formula & symmetry & system & functional & remark & result \\
\hline
HfTi$_{2}$VO$_{8}$ & - & thin (001)-oriented layer, film thickness ~10 Å, plane indexed on the ordered lattice, S replacing the outermost O atoms & HISS & - & computed VBM–CBM gap 0.00 eV \\
IrCo & - & thin (010)-oriented layer, film thickness ca. 8 Å, {0001} surface in the underlying hexagonal setting, Ru substitution at the outermost Co positions & DFT-r2SCAN & doubtful & mean density of states in a window of roughly ±0.2 eV centred on E$_{F}$ 1.183 states/eV per atom; maximum spin magnetic moment on a single atom 1.875 μB \\
Nb$_{2}$VAu & P4/mmm, no. 123 & (110) surface, d$_{slab}$ = 4.6 Å & HISS & - & work function φ 4.17 eV \\
WCo$_{2}$Ni & I$\bar{4}$m2, no. 119 & - & DFT-r2SCAN & - & average volume per atom 11.7 Å³ per atom \\
ThZrN$_{2}$I$_{2}$ & P4mm, no. 99 & - & rev-vdW-DF2 & - & ρ$_{calc}$ 6.976 g/cc; average nearest-neighbor distance 2.618 angstrom; mean Th–neighbor distance (4 nearest neighbors) 2.307 angstrom; mean Zr–neighbor distance (4 nearest neighbors) 2.177 angstrom \\
InAl$_{2}$PSb$_{2}$ & P3m1, no. 156 & (11$\bar{2}$0) surface, d$_{slab}$ = 10.7 Å & rev-vdW-DF2 & doubtful: it includes the strain energy of another functional's geometry & surface energy 0.49 J m-2 \\
Ca$_{2}$LaN$_{2}$ & R$\bar{3}$m, no. 166 & (11$\bar{2}$0) surface, d$_{slab}$ = 5.5 Å & r2SCAN+SOC & - & surface energy 1.11 J m-2 \\
YPt$_{5}$Al$_{2}$ & I4/mmm, no. 139 & (100) surface, d$_{slab}$ = 6.1 Å & r2SCAN+SOC & doubtful: it includes the strain energy of another functional's geometry & surface energy 1.83 J m-2 \\
Ru$_{2}$CuZn$_{9}$ & P4/mmm, no. 123 & neutral antisite Ru on the Zn sublattice (Ru$_{\mathrm{Zn}}$) (site 3 of 4), 48 atoms per supercell & DFT-r2SCAN & - & mean density of states in a window of roughly ±0.4 eV centred on E$_{F}$ 0.479 states/eV per atom \\
Au$_{14}$ZnIn & P4/mmm, no. 123 & Ag atom occupying an Au lattice site (Ag$_{\mathrm{Au}}$) (site 2 of 5), 1 out of 28 & r2SCAN+SOC & - & mean density of states in a window of roughly ±0.4 eV centred on E$_{F}$ 0.314 states/eV per atom \\
BaAgO$_{2}$ & Cmmm, no. 65 & - & HSEsol & - & computed VBM–CBM gap 0.00 eV \\
Ru$_{2}$Si & Pnma, no. 62 & Pb atom occupying a Ru lattice site (Pb$_{\mathrm{Ru}}$) (site 1 of 2), with 12.5% lead & DFT-r2SCAN & - & mean density of states in a window of roughly ±0.4 eV centred on E$_{F}$ 0.608 states/eV per atom \\
YSc$_{4}$N$_{5}$ & R$\bar{3}$m, no. 166 & C atom occupying a N lattice site (C$_{\mathrm{N}}$) (site 1 of 3), 1 out of 15 & DFT (LDA) & doubtful: the moment doesn't fit the electron count, so bands are partly filled on this k-mesh & computed energy of the lowest unoccupied state relative to the highest occupied state 0.000 eV \\
NaMg$_{2}$AlSe$_{4}$ & I$\bar{4}$2m, no. 121 & (100) surface, d$_{slab}$ = 12.6 Å & DFT-HSE06 & - & surface energy 0.61 J m-2 \\
HfSbTe4 & C2/m & sheet, 1 layer & rVV10 & - & mean density of states in a window of roughly ±0.2 eV centred on E$_{F}$ 0.496 states/eV per atom \\
Pt$_{2}$CuAl & P4/mmm, no. 123 & Ge atom occupying a Pt lattice site (Ge$_{\mathrm{Pt}}$), 1 out of 16 & DFT-r2SCAN & - & energy of substitution 2.14 eV \\